First-principles data

AgGa₂AsSe₂ [#119], substitutional tin impurity at the gallium site, 1 in 10 by MACE-MPA-0 (machine-learned potential) -> substitution energy 0.63 eV
Pd₃Bi [#51], substitutional magnesium impurity at the bismuth site (site 2 of 2), 1 in 8 by r²SCAN -> substitution energy -0.99 eV
AgCuAl₂S₄ [#121], substitutional germanium impurity at the aluminum site, 1 in 8 by HSE06 (remark: doubtful: it includes the strain energy of another functional's geometry) -> substitution energy 3.23 eV
Ti₂GaC MAX phase, substitutional lead impurity at the titanium site, 1 in 16 by SOGGA -> substitution energy 4.89 eV
Ru₂Si [#62], substitutional cobalt impurity at the ruthenium site (site 2 of 2), 1 in 16 by r²SCAN -> substitution energy 0.29 eV
TiNi₂Te₃ [#11], substitutional hafnium impurity at the titanium site, 1 in 4 by HSE06 (remark: doubtful: it includes the strain energy of another functional's geometry) -> substitution energy -0.25 eV
Al₂CS [#115], substitutional mercury impurity at the aluminum site, 1 in 16 by revTPSS (remark: doubtful: it includes the strain energy of another functional's geometry) -> substitution energy 3.62 eV
Tl₄Br₃At [#65], substitutional indium impurity at the thallium site (next to 2 At and 4 Br), 1 in 16 by PBEsol -> substitution energy 0.40 eV
LaCu2Al3 [P6/mmm], Co substituting for Cu, 1 in 18 by r²SCAN -> substitution energy 0.27 eV
MgHgZnTe3 [Cm], Bi substituting for Hg, 1 in 6 by r²SCAN (remark: doubtful: a missing or small moment may come from starting with too little spin, or none) -> substitution energy 1.56 eV
In3Al3P5As [P1], Si substituting for In (site 2 of 3), 1 in 6 by PBEsol -> substitution energy 0.90 eV
GaBAs₂ [#156], substitutional zinc impurity at the gallium site, 1 in 9 by PET-MAD-S 1.6 (machine-learned potential) -> substitution energy 0.47 eV
A15 Nb3Sn [Pm-3n], Mo substituting for Nb, 1 in 24 by OFR2 (remark: doubtful: it includes the strain energy of another functional's geometry) -> substitution energy 0.11 eV
ordered Cd₀.₅Hg₀.₅Se₀.₂₅Te₀.₇₅ [#6], substitutional silver impurity at the cadmium site (next to 1 Se and 3 Te), 1 in 8 by PET-OMat-S (machine-learned potential) -> substitution energy 1.03 eV
TaMoCN [P-3m1], B substituting for C, 1 in 8 by r2SCAN-L (remark: doubtful: it includes the strain energy of another functional's geometry) -> substitution energy 0.50 eV
Ru4Ir [R-3m], Cu substituting for Ir, 1 in 7 by HSE06 (remark: doubtful: it includes the strain energy of another functional's geometry) -> substitution energy 0.88 eV